Simulation summary

Q: What does PBEsol+D3(BJ) give for a neutral F vacancy (site 3 of 4) in InNH5OF4 [P-1] (24-atom cell, from the pure elements) (remark: doubtful: it includes the strain energy of another functional's geometry)?
A: The E_f is 4.97 eV.

Task: estimate the r2SCAN+SOC result for a neutral Li vacancy (site 1 of 2) in Li2CaThTe4 [P2/m] (32-atom cell, from the pure elements) (remark: doubtful: it includes the strain energy of another functional's geometry).
Answer: E_f 2.50 eV

Task: estimate the r2SCAN+D3(BJ)-ATM result for a neutral Ge vacancy (next to 3 Mo, 5 Si and 2 W) in WMo2Ge3Si3 [Cm] (27-atom cell, from the pure elements).
Answer: E_f 2.55 eV

Q: What does HSE06 hybrid DFT give for a neutral H vacancy defect (Vac_{H}) in cubic KBaCoH6 [F-43m] (36 atoms per supercell, pure elements as reference) (remark: doubtful: it includes the strain energy of another functional's geometry)?
A: The E_f is 0.98 eV.

Q: What does mBEEF give for a neutral native Ga interstitial (Ga_{i}) in hexagonal Zr2GaN [P6_3/mmc] (32 atoms per supercell, pure elements as reference) (remark: doubtful: it includes the strain energy of another functional's geometry)?
A: The E_f is -0.36 eV.

Task: estimate the HSE06 hybrid DFT result for a neutral Pb vacancy defect (Vac_{Pb}) in monoclinic Tl2PbHfSe4 [C2/c] (32 atoms per supercell, pure elements as reference) (remark: doubtful: it includes the strain energy of another functional's geometry).
Answer: E_f 2.87 eV

Task: estimate the r2SCAN meta-GGA result for a neutral O vacancy (3-fold site) in grattarolaite (Fe3PO7) [R3m] (33-atom cell, from the pure elements) (remark: not the ground state).
Answer: E_f 3.61 eV

Task: estimate the HSE06 hybrid DFT result for a neutral Mg vacancy (4-fold site) in Mg3BN3 [P4/mmm] (56-atom cell, from the pure elements) (remark: doubtful: it includes the strain energy of another functional's geometry).
Answer: E_f 5.31 eV